DFT results

Within HSE03, cubic ZrCd3 (111) [Pm-3m] (15.0 Å thin film) (remark: doubtful: it includes the strain energy of another functional's geometry) is found to have a surface energy of 1.08 J/m². Within HSE12s, trigonal CoPt2Ni3 (10-10) [P-3m1] (9.1 Å thin film) (remark: doubtful: it includes the strain energy of another functional's geometry) is found to have a surface energy of 1.60 J/m². tetragonal IrB (100) [P4/nmm] (4.3 Å thin film) was studied in HSE06 (remark: doubtful: it includes the strain energy of another functional's geometry), where its surface energy equals 2.56 J/m². The (010) surface of Ca2Fe2Ge2N [C2/m] (3.9 Å film) was studied in PBEsol, where its surface energy equals 1.51 J/m².